First-principles data

r2SCAN+rVV10//rev-vdW-DF2 run on surface reaction CH₃C(CH₂)O(ads) + O(ads) → CH₃C(CH)O(ads) + OH(ads) on Mo(110) (remark: not checked against measurements) finished: Δ_rE for separately adsorbed species = 0.65 eV
optB88-vdW//rev-vdW-DF2 run on Langmuir–Hinshelwood step RuCl₂(CO)₃* + BH₂* → RuCl(CO)₃* + BH₂Cl* on Ru(0001) (remark: this method puts whole depositions too far uphill) finished: Δ_rE for separately adsorbed species = -0.36 eV
rev-vdW-DF2//r2SCAN+rVV10 run on a-SiO₂ (4.1 OH/nm²), reaction O-H* + Hf(NEtMe)4 → O-Hf(NEtMe)3* + HNEtMe (with further changes of bonds; Hf(NEtMe)4 = tetrakis(ethylmethylamido)hafnium), supercell area of 1.45 nm² (remark: not checked against measurements; one patch of a glass that a learned potential made; other bonds change too; the slab has a lower form) finished: reaction energy from the separated reactants to the adsorbed products = -3.26 eV, overall reaction energy, separated reactants to separated products = -2.00 eV, E_des of the gaseous product = 1.27 eV
optB88-vdW//rev-vdW-DF2 run on elementary step NH₃* → NH₂* + H* on NH-covered Ir(111) with 7.8 preadsorbed NH per nm², A = 1.03 nm² (remark: not checked against measurements) finished: Δ_rE for separately adsorbed species = 0.33 eV